First-principles data

Within optB88-vdW, Cl substituting for S in 2H-TaS2 (space group P63/mmc) (25% Cl) (remark: doubtful) is found to have a density of states within about 0.4 eV of the Fermi level of 0.364 states/eV per atom.
An antimony-for-magnesium substitution in spinel MgRh₂O₄ (1 out of 4) was studied in PBEsol, where its lattice constant a equals 8.665 Å, its mean distance from the doped site to its 4 nearest neighbours equals 2.147 Å and its change in volume per atom equals 3.628 %.
A neutral Y vacancy in YAlO3 (space group Imma) (40-atom cell, from the pure elements) was studied in optB88-vdW (remark: doubtful: it includes the strain energy of another functional's geometry), where its formation energy equals 13.2 eV.
the scandium gold tin germanide Sc₄Au₄Sn₃Ge (space group P-43m, #215) was studied in PET-OMat-S (machine-learned potential), where its volume equals 22 Å³ per atom.